Calculated properties

Crystal & Method & K$_0$ [GPa] \\
\hline
La$_4$Ga$_2$O$_9$ cuspidine & r2SCAN & 116 \\